| compound | symmetry | case | functional | remark | result |
|---|---|---|---|---|---|
| ordered Ga2S1.5Te1.5 | Cm | 2D sheet, 1-layer slab | r2SCAN+D3(BJ) | - | density of states within about 0.2 eV of the Fermi level 0.144 states/eV per atom |
| Al1 Mg1 Pt2 | P4/mmm | - | optB88-vdW | - | density of states within about 0.2 eV of the Fermi level 0.284 states/eV per atom; mean Fermi velocity 7.053 10⁵ m/s |
| Au1 C2 Ga1 Ti4 | P-6m2 | - | AM05 | - | density of states within about 0.2 eV of the Fermi level 0.640 states/eV per atom |
| Au1 Ba1 Ge1 | - | film with its surfaces parallel to the (11-20) planes, ~9 Å thick, indexed on the ordered crystal's axes, outermost Ba replaced by La | TM | - | density of states within about 0.2 eV of the Fermi level 0.778 states/eV per atom |
| bct elemental tin | I4/mmm | (0 0 1) slab, film 21.9 angstroms in thickness | HSE06 | - | density of states within about 0.2 eV of the Fermi level 0.448 states/eV per atom |
| As1 Nb1 Ni1 | Pnma | (0 0 1) slab, film 10.8 angstroms in thickness | HSE06 | - | density of states within about 0.2 eV of the Fermi level 0.351 states/eV per atom |
| Au3 Sb2 | Pbam | (0 1 0) slab, film 12.6 angstroms in thickness | r²SCAN | doubtful | density of states within about 0.2 eV of the Fermi level 0.349 states/eV per atom |
| C1 Hf3 N2 Nb1 | I4mm | (1 0 0) slab, film 9.0 angstroms in thickness | r²SCAN | - | density of states within about 0.2 eV of the Fermi level 0.484 states/eV per atom |